Task: estimate the HSE06 result for CaGeTeSe in P2/m, #10 (remark: doubtful: it includes the strain energy of another functional's geometry).
Answer: energy of mixing from CaGeTe2 and CaGeSe2 in the R-3m structure 43.84 meV/atom